DFT results

[transition-state theory on optB88-vdW//r²SCAN+rVV10] bare (110) face of tungsten, (cyclopentadienyl)tris(dimethylamido)hafnium adsorbed on a full inhibitor layer of N,N-dimethylaniline (bound by PhNMe2 → C8H10N* + ½ H2; 2.0 per nm²), less one molecule per cell,, 1.48 nm² cell (remark: not checked against measurements; with estimated vibrations): Arrhenius Ea for molecular desorption at 250 °C = 1.84 eV, log10(k_des/s⁻¹) for molecular desorption at 150 °C = 2.0, log10(k_des/s⁻¹) for molecular desorption at 250 °C = 6.3, log10(k_des/s⁻¹) for molecular desorption at 350 °C = 9.1
[transition-state theory on ωB97M-V//r²SCAN+rVV10] amorphous SiO2 with a methylated surface, used as a model of SiOCH, having 2.8 Si-CH3 and 1.4 OH per square nanometer, bis(acetylacetonato)dicarbonylruthenium adsorbed on a full inhibitor layer of (dimethylamino)trimethylsilane (bound by SiMe3(NMe2) + H* → SiC3H9* + C2H7N; 0.7 per nm²), 1.45 nm² cell (remark: not checked against measurements; one patch of a glass that a learned potential made; the slab may have a lower form; with estimated vibrations): Arrhenius Ea for molecular desorption at 250 °C = 0.93 eV, log10(k_des/s⁻¹) for molecular desorption at 150 °C = 7.6, log10(k_des/s⁻¹) for molecular desorption at 250 °C = 9.7, log10(k_des/s⁻¹) for molecular desorption at 350 °C = 11.1
[transition-state theory on rev-vdW-DF2//r²SCAN+rVV10] amorphous Si3N4 with 4.3 NH2 and 4.3 NH per nm², (dimethylamino)trimethylsilane adsorbed, 1.16 nm² cell (remark: not checked against measurements; one patch of a glass that a learned potential made; the slab has a lower form): Arrhenius Ea for molecular desorption at 250 °C = 0.52 eV, log10(k_des/s⁻¹) for molecular desorption at 150 °C = 11.5, log10(k_des/s⁻¹) for molecular desorption at 250 °C = 12.8
[transition-state theory on optB88-vdW//r²SCAN+rVV10] bare Ru(0001), tris(dimethylamino)silane adsorbed, 1.01 nm² cell (remark: not checked against measurements): Arrhenius Ea for molecular desorption at 250 °C = 1.52 eV, log10(k_des/s⁻¹) for molecular desorption at 150 °C = 3.5, log10(k_des/s⁻¹) for molecular desorption at 250 °C = 7.0, log10(k_des/s⁻¹) for molecular desorption at 350 °C = 9.3, log10(k_des/s⁻¹) for molecular desorption at 450 °C = 11.0